* MgHf2ZrIr4 in R-3m: DFT (r2SCAN) Hf NQCC (absolute value) 72.7 MHz, position of the highest-frequency peak in the hafnium NQR spectrum 15.6 MHz, main component Vzz of the EFG tensor at Zr -0.66 ×10²¹ V/m², electric field gradient asymmetry η at the zirconium nucleus 0.00, Zr NQCC (absolute value) 2.81 MHz, position of the highest-frequency peak in the zirconium NQR spectrum 0.844 MHz
* In2LaSr2Sb4 in C2/m: r2SCAN+rVV10 imaginary dielectric function ε2 (interband only) at 3 eV 15, imaginary dielectric function ε2 (interband only) at 5 eV 8.0
* Sc6ZnS4 in Cmcm: DFT (r2SCAN) V/N 18.8 Å³/atom
* γ-ammonium fluorosilicate: r2SCAN+rVV10 shifted to the HSE06 gap refractive index extrapolated to infinite wavelength 1.42, high-frequency dielectric constant 2.00, RI at 589 nm 1.42, long-wavelength birefringence 0.000, birefringence at 589 nm 0.000, Abbe value 130 [measured: (NH4)2SiF6 (cryptohalite, cubic, Fm-3m): refractive index 1.3696 (at 589 nm)]
* K2Ni2NpS4 in C2/m: r2SCAN shifted to the HSE06 gap refractive index extrapolated to infinite wavelength 2.67, high-frequency dielectric constant 7.12, RI at 589 nm 3.84, long-wavelength birefringence 0.810, birefringence at 589 nm 2.653, photon energy hν at the 1 per micron onset of direct absorption 1.89 eV
* Fe2PbKBr8 in C2/m: r2SCAN+U+rVV10 main component Vzz of the EFG tensor at Fe -7.64 ×10²¹ V/m², electric field gradient asymmetry η at the iron nucleus 0.57
* CdTl2K2F6 in C2/m: DFT (r2SCAN) avg. Bader vol. (K) 19.1 Å³, avg. Bader vol. (Tl) 29.9 Å³, avg. Bader vol. (Cd) 14.5 Å³, avg. Bader vol. (F) 16.4 Å³
* ZnNi8Zr3 in R3m: DFT (r2SCAN) avg. Bader vol. (Zr) 13.4 Å³, avg. Bader vol. (Ni) 13.1 Å³, avg. Bader vol. (Zn) 13.6 Å³